DFT results

Be6P2BiAs (space group Fmm2, orthorhombic) | r2SCAN | bulk elastic modulus: 83 GPa
PtPd2Cs2Se4 (space group Fmmm, orthorhombic) | LDA | formation energy from the elements: -0.7 eV/atom
Si3C5 (space group P-43m, cubic) | revPBE | Hill-averaged shear modulus GH: 215.0 GPa | Young's modulus (Voigt–Reuss–Hill average): 492.9 GPa | mixing enthalpy (reference states: Si and C, both in space group Fd-3m): 150.6 meV per atom | VRH Poisson's ratio: 0.146 | empirical Vickers hardness estimate: 32.46 GPa | aggregate compressional wave velocity VP: 12.73 km/s
GaCo2As (space group P21, monoclinic), (0 0 1) slab, 14.2 Å film | PBE | surface energy per unit area: 1.1 J/m^2
SnGeSb4Se8 (space group Cm, monoclinic), two-dimensional crystal, 1 layer | PBE+D3(BJ) (remark: doubtful) | electron affinity (EA): 5.4 eV
Hf5ZrC3N3 (space group Cm, monoclinic) | PBEsol | density of electronic states g(E) within roughly 0.4 eV on either side of the Fermi level: 0.237 states/eV per atom | energy of mixing ΔE_mix (reference states: ZrHf5N6 and ZrHf5C6, both in space group C2/m): -56.49 meV per atom
Bi2Sb4Te6Se3, two-dimensional crystal | HSE06 (remark: doubtful: it includes the strain energy of another functional's geometry) | ΔE_mix vs. isostructural 2D Bi2Sb4Te9 and 2D Bi2Sb4Se9: 12.30 meV per atom
Al9Pt2 (space group P21/c, monoclinic), (0 0 1) slab, 13.2 Å film | PBEsol | density of electronic states g(E) within roughly 0.2 eV on either side of the Fermi level: 0.309 states/eV per atom
Sc2GeSiO7 (space group Cm, monoclinic) | r2SCAN | bulk elastic modulus: 158 GPa
CuSe2 (space group Pnnm, orthorhombic), (0 1 0) slab, 12.5 Å film | PBEsol | density of electronic states g(E) within roughly 0.2 eV on either side of the Fermi level: 0.521 states/eV per atom
PtK2C2 (space group P-3m1, trigonal) | PET-MAD-S 1.6 (machine-learned potential) | formation energy from the elements: -0.2 eV/atom
SnHfSe4 (space group P-3m1, trigonal), tellurium on the selenium site (next to 3 Hf), 1 in 16 | TPSS | calculated widest gap in the density of states around EF: 0.224 eV | calculated highest occupied to lowest unoccupied eigenvalue gap: 0.224 eV